Simulation summary

## low-density non-crystalline InGaZnO4 (mass density 4.75 g/cm³), Zn atom (bonded to 4 O; 3.59 Å from the defect) at an O vacancy (charge +2; the missing O was bonded to 2 In, 1 Ga and 1 Zn; nearest metals Ga at 2.1 Å, In at 2.2 Å, In at 2.7 Å, Zn at 2.9 Å and Ga at 3.1 Å)
HSE06 on r²SCAN geometries results
remark: such values missed their lab check; a learned potential made the glass; includes a lasting rearrangement of the glass
quadrupole coupling C_Q of ⁶⁷Zn: -18.2 MHz

## a-InGaZnO (In:Ga:Zn = 1:1:4), Zn atom (bonded to 4 O; 1.92 Å from the defect) at an O vacancy (charge +2; the missing O was bonded to 1 In and 3 Zn; nearest metals Zn at 1.9 Å, Zn at 2.1 Å, In at 2.2 Å, Zn at 2.5 Å and Zn at 3.6 Å)
HSE06 on r²SCAN geometries results
remark: such values missed their lab check; a learned potential made the glass
quadrupole coupling C_Q of ⁶⁷Zn: 24.9 MHz